Calculated properties

The (100) surface of SrMgHfPt2 (space group I-4m2) (6.5 Å film) was studied in DFT (PBEsol), where its surface energy σ equals 1.24 J m-2.

Within hybrid DFT (HSE06), the (010) surface of ScHf5C6 (space group C2/m) (4.9 Å film) (remark: doubtful: it includes the strain energy of another functional's geometry) is found to have a surface energy σ of 4.05 J m-2.

Within PET-OMat-S (machine-learned potential), the (11-20) surface of RbCrSe2 (space group R-3m) (3.8 Å film) is found to have a surface energy σ of 0.18 J m-2.

Within DFT (PBEsol), the ZnRhRuTi(110) surface (space group No. 216) (slab thickness = 10.6 Å) is found to have a surface energy σ of 2.21 J m-2.